InGaZnO4 (space group No. 10), Cr_Ga defect, Ga and Zn ordered in rows, charge 0, spin 3/2, about Cs symmetry, nucleus: Cr with 5 O at 1.90 to 2.04 Å, part of the defect and with the most spin / HSE06 (remark: not checked against measurements) / quadrupole coupling eQVzz/h of ⁵³Cr -17.8 MHz / field-gradient asymmetry η 0.06
α-cristobalite SiO2(101) with 2.4 OSiMe3 and 2.4 OH per nm², reaction O-H* + HfCl4 → O-HfCl3* + HCl (first ligand exchange), 1.63 nm² cell / r²SCAN+rVV10 (remark: this method missed its lab check on barriers) / activation barrier (from the adsorbed state) 0.67 eV / transition-state energy (relative to the separated reactants) -0.30 eV / reverse barrier (from the adsorbed products) 0.29 eV / overall barrier (largest rise from any state to a later one, desorption included) 0.84 eV